At the isotropic Eliashberg theory in r2SCAN level, rock-salt ZrC shows a superconducting transition temperature from isotropic Eliashberg theory of 0.0 K.
At the r2SCAN level, a (001)-oriented Mg2PdIn2 surface in I4/mmm shows a workfunction of 4.21 eV.
At the PBEsol level, Zn3Te2Se in Cc (temperature: 300) shows a κ_lat,c (300 K, BTE, PBEsol) of 10.23 W/m-K.
At the Boltzmann equation in r2SCAN+U level, NiAu2GeO4 in P2/m shows a wave-like tunneling fraction of the lattice thermal conductivity at 300 K from the Boltzmann transport equation with r2SCAN+U of 0.97 % and a r2SCAN+U BTE mode-averaged phonon linewidth normalized by frequency at 300 K of 1.10 %.
According to Boltzmann equation in PET-MAD, on a structure that the potential relaxed and DFT didn't, BaNb4O10 in C2 (temperature: 300) has a coherence (tunnelling) conductivity normalised to total κL at 300 K (BTE, MLIP force constants) of 19.54 %, a 4ph share of the total scattering rate of heat-carrying phonons at 300 K (phonon BTE with an ML potential) of 10.3 %, a MLIP-BTE mean free path Λ50 at 50% thermal conductivity accumulation at 300 K of 5.3 nm, a 300 K lattice thermal conductivity (LTC) along a from the Peierls–Boltzmann equation using a machine-learned potential of 2.59 W/m-K, a phononic thermal conductivity κph parallel to the crystallographic b axis at 300 K from the BTE with a machine learning potential (MLP) of 8.02 W/m-K and a κph ∥ c (300 K, BTE, ML potential) of 1.89 W/m-K.
At the Boltzmann equation in the hybrid HSE06, with Mo's mass set to 127.6 level, double perovskite Ba2MnMoO6 in Fm-3m (temperature: 300, mass of: Mo, mass: 127.6) (remark: without scattering by spins) shows an orientationally averaged κph at T = 300 K from the BTE with HSE06 force constants and an artificial mass for one element of 3.30 W/m-K, a lattice thermal conductivity along the most conductive direction at 300 K from the Boltzmann transport equation (HSE06, atomic mass of one element changed) of 3.30 W/m-K, a lowest directional κL at 300 K from the HSE06 phonon Boltzmann transport equation with one element's mass modified of 3.30 W/m-K, a κph along the most conductive direction divided by κph along the least conductive at 300 K (Peierls–Boltzmann equation, HSE06, one element's mass artificially changed) of 1.00, an average κL without isotope scattering at 300 K (HSE06 BTE, one element's mass modified) of 3.32 W/m-K and a HSE06 phonon BTE thermal conductivity in the a direction at 300 K with a modified mass for one atomic species of 3.30 W/m-K.
According to r2SCAN, BaAu10Pb in Pmmm has a total magnetic moment per atom of 0.00 μB per atom.
At the HSE06 level, CdIn2GeN4 in Pmn21 shows a calculated bandgap energy of 1.42 eV.